First-principles data

Task: estimate the DFT (r2SCAN) result for triclinic La6NiRhIn2 (P-1, triclinic).
Answer: universal elastic anisotropy index 0.77

Task: estimate the DFT (r2SCAN) result for Zr3NiCu2 (Cmmm).
Answer: universal elastic anisotropy index 0.12

Task: estimate the r²SCAN+rVV10 result for NbV2MoTe8 (Pmm2).
Answer: universal elastic anisotropy index 2.1

Task: estimate the DFT (r2SCAN) result for BaCuZn4 (C2/m).
Answer: universal elastic anisotropy index 3.8

Task: estimate the DFT (r2SCAN) result for tetragonal Y2ScAu2 (P4/mbm, tetragonal).
Answer: universal elastic anisotropy index 1.5

Task: estimate the DFT (r2SCAN) result for YNi3Si2 (P6/mmm).
Answer: universal elastic anisotropy index 0.10

Task: estimate the DFT (r2SCAN) result for hexagonal Ta4AuC3 (P6_3/mmc, hexagonal).
Answer: universal elastic anisotropy index 0.19

Q: What does DFT (r2SCAN) give for cubic HfFe4Ga (F-43m, cubic)?
A: The universal elastic anisotropy index is 0.85.